Q: What does r2SCAN give for Al2 O6 Se1(100) surface in No. 136?
A: The surface energy per unit area is 1.2 J/m².

Task: estimate the r2SCAN+rVV10 result for Ag2 Se1 Te2(101) surface in No. 166.
Answer: surface energy per unit area 0.5 J/m²

Task: estimate the r2SCAN+rVV10 result for the (401) surface of BaCdSb2 in Pnma.
Answer: surface energy per unit area 0.6 J/m²

Task: estimate the r2SCAN result for Al1 Ga1 Se4 Zn1(103) surface in No. 82.
Answer: surface energy per unit area 0.6 J/m²